First-principles data

Calculations on the 180° domain wall on (100) in polar orthorhombic (Pca21) Hf0.5Zr0.5O2 (with the tetragonal pattern kept and the polar layers shifted by half a cell, cations ordered in planes that alternate along c, at -1% biaxial strain across the polar axis) with LDA on r²SCAN+rVV10 geometries (remark: not checked against measurements) yield a barrier for the whole wall to move one step, with oxygen staying in its cation tetrahedron of 2.8 mJ/m².
Calculations on the 180-degree domain wall on (11$\bar{2}$0) in R3c-phase LiTaO$_{3}$ (the Y wall, at -2% biaxial strain across the polar axis) with HSE06 on r²SCAN+rVV10 geometries (remark: not checked against measurements) yield a domain-wall migration barrier per unit area of 31.1 mJ/m².
Calculations on the 180° domain wall on (010) in polar orthorhombic (Pca21) ZrO$_{2}$ (with the tetragonal pattern kept and the polar layers in register, strained across the polar axis by +1.5% along a and 0% along b) with LDA on r²SCAN+rVV10 geometries (remark: not checked against measurements; may be far too low, as this method favours a form midway through the step) yield a barrier for the whole wall to move one step, with oxygen staying in its cation tetrahedron of 15.2 mJ/m².
Calculations on the 180° domain wall on (100) in polar orthorhombic (Pca21) HfO$_{2}$ (with the tetragonal pattern kept and the polar layers shifted by half a cell, strained across the polar axis by 0% along a and -3% along b) with HSE06 on r²SCAN+rVV10 geometries (remark: not checked against measurements; no true barrier, as the top lies below an end in this method) yield a barrier for the whole wall to move one step, with oxygen staying in its cation tetrahedron of -4.3 mJ/m².